optB86b-vdW predicts that substitutional silver on the tin site (AgSn) in ilmenite cadmium metastannate (R3̄, no. 148) (25% Ag) has a cell spin magnetic moment of 0.997 Bohr magnetons and a max. atomic spin moment ms of 0.267 Bohr magnetons.

LDA predicts that substitutional bromine on the selenium site (BrSe) (site 1 of 2) in Pb7 S2 Se3 Te2 (P1̄, no. 2) (1 in 6) has a substitution energy E_sub of -0.36 eV.

r²SCAN predicts that the (001) face of lithium scandium tetrafluoride (LiScF₄) (I4₁/a, no. 88) (10.0 Å film) has an ionization potential (IP) of 9.69 eV.

HSE06 predicts that As2 Ba3 Cu2 O2 Sr1 (Pm, no. 6) has a Debye temperature from elastic wave velocities of 266.1 K.

r²SCAN gives the platinum tin antimonide Pt₉Sn₂Sb (P4/mmm, no. 123) a DOS near EF (about ±0.4 eV) of 0.424 states/eV per atom.

SCAN+rVV10 predicts that Pt substituting for Pb in tetragonal PbTiO3 (P4mm) (1 in 6) has a computed largest spacing between adjacent energy levels near the Fermi level of 2.355 eV and a computed energy gap between occupied and unoccupied states of 2.355 eV.

r²SCAN predicts that the ytterbium silver germanide YbAgGe (P6̄2m, no. 189) has a C44 of 53.12 GPa, a Poisson's ratio νH in the Hill approximation of 0.293, a vL (polycrystal) of 3.618 km s⁻¹, a vt (polycrystal) of 1.958 km s⁻¹ and a Debye temperature from elastic wave velocities of 237.3 K. As measured, it has a C44 of 34.4 GPa (single crystal, 4.2 K, zero magnetic field, ultrasonic phase comparison).

PBEsol gives the (100) face of sodium lithium chromium oxide NaLi₂CrO₄ (I4̄2m, no. 121) (7.5 Å film) a surface energy γ of 0.68 J/m².

r2SCAN+D3(BJ)-ATM gives a neutral C-on-N antisite (site 2 of 4) in Hf3Zr2CN4 (R3m) (30-atom cell) a DOS near EF (about ±0.4 eV) of 0.245 states/eV per atom.

r²SCAN gives a neutral chlorine antisite on the sulfur site (ClS) in Cl6 K2 S1 (Fm3̄m, no. 225) (36-atom cell) an average outward movement of the atoms coordinating the defect site of 0.127 angstrom and a maximum displacement of a host atom from its unrelaxed position of 0.433 angstrom.

HSE06 gives the (010) surface of Hf2NiGeSi (C2/m) (5.8 Å film) a DOS near EF (about ±0.2 eV) of 0.601 states/eV per atom.

PBEsol predicts that a neutral missing fluorine atom (VF) (6-fold site) in Cs2 F5 K1 O1 Zr1 (I4mm, no. 107) (30-atom cell) (remark: doubtful: two programs disagree under PBEsol) has a cell spin magnetic moment of 1.001 Bohr magnetons.

PBEsol gives Sn substituting for Sb in AgCu2SbSe4 (I-42m) (1 in 4) a DOS near EF (about ±0.4 eV) of 0.353 states/eV per atom.

PBEsol predicts that As4 Ga3 In5 P4 (Cm, no. 8) has a mixing energy relative to In₂PAs and Ga₂PAs in the Pmc21 structure of 22.83 meV per atom.

r²SCAN predicts that the Y-Ni-Al compound Y₂NiAl (P4/mmm, no. 123) has an average volume per atom of 21.4 Å³ per atom.

SevenNet-l3i5 (machine-learned potential) gives the (100) face of Mg-La-Zn compound Mg₂LaZn₄ (I4/mmm, no. 139) (10.4 Å film) a surface energy γ of 0.75 J/m².

HSE06 predicts that substitutional germanium on the gallium site (GeGa) in indium gallium aluminum arsenide In₃Ga₂AlAs₆ (Pmm2, no. 25) (1 in 4) (remark: doubtful) has a substitution energy E_sub of 1.54 eV.

r²SCAN gives the (11-20) surface of CoPt3 (R-3m) (5.4 Å film) a DOS near EF (about ±0.2 eV) of 1.035 states/eV per atom, a DOS spin polarization near EF of -32.92 % and a max. atomic spin moment ms of 2.338 Bohr magnetons.

HSE06 gives the barium yttrium copper selenide BaYCuSe₃ (Cmcm, no. 63) a computed largest spacing between adjacent energy levels near the Fermi level of 1.836 eV and a computed energy gap between occupied and unoccupied states of 1.836 eV.

vdW-DF3-opt1 gives the (112̄0) face of Ca-Zn-Pb compound Ca₅ZnPb₃ (P6₃/mcm, no. 193) (9.4 Å film) a DOS near EF (about ±0.2 eV) of 0.767 states/eV per atom.

HSE06 predicts that Al substituting for Zn (next to 4 Pt and 4 Zn) in ZrPtZn2 (F-43m) (1 in 16) has a DOS near EF (about ±0.4 eV) of 0.219 states/eV per atom.

HSE06 predicts that Ge3 Nb4 Si1 W2 (Amm2, no. 38) has an average volume per atom of 15.8 Å³ per atom.

PET-OMat-S (machine-learned potential) predicts that a neutral C-on-Si antisite (site 2 of 2) in MoSi7C8 (I-4m2) (32-atom cell, from the pure elements) has a defect formation enthalpy ΔHf of 3.96 eV.

r2SCAN+SOC predicts that TaSn4Se10 (P-3m1) has a DOS near EF (about ±0.4 eV) of 0.196 states/eV per atom.

r²SCAN predicts that the niobium cobalt ruthenium silicide Nb₃Co₂RuSi₃ (Amm2, no. 38) has an average distance from Co to its 12 nearest neighbors of 2.673 angstrom.

rVV10 predicts that HfPt2S3Se3 (Cm) (remark: doubtful) has a hole effective mass (harmonic mean over directions) of 0.719 m_0.

MACE-MPA-0 (machine-learned potential) predicts that substitutional vanadium on the iron site in a sheet of iron nickel telluride Fe₂NiTe₂ (1 in 8) has a substitution energy E_sub of -0.69 eV.

HSE06 gives Ca2AuO2Cl (R-3m) a C44 of 17.80 GPa, a Poisson's ratio νH in the Hill approximation of 0.330, a vL (polycrystal) of 4.355 km s⁻¹, a vt (polycrystal) of 2.195 km s⁻¹ and a Debye temperature from elastic wave velocities of 274.3 K.

PBEsol predicts that the yttrium copper cobalt germanide Y₂CuCo₃Ge₄ (P4̄m2, no. 115) has an a-axis lattice constant of 4.017 angstrom and a c of 9.612 angstrom.

PBEsol predicts that a film with its surfaces parallel to the (100) planes of Rh-Ni compound Rh₄Ni₅ (about 8 Å thick ({110} on the underlying cubic axes), with Pt for the outermost Ni) has a DOS near EF (about ±0.2 eV) of 1.872 states/eV per atom, a DOS spin polarization near EF of -15.46 % and a max. atomic spin moment ms of 0.624 Bohr magnetons.

HSE06 predicts that a (110) film of InSb (about 8 Å thick, with P for the outermost Sb) (remark: doubtful: this k-mesh is coarse for a metal) has an electron work function of 5.00 eV.

HSE06 predicts that ordered HgS₀.₇₅Se₀.₂₅ (Pm, no. 6) has an average volume per atom of 26.8 Å³ per atom.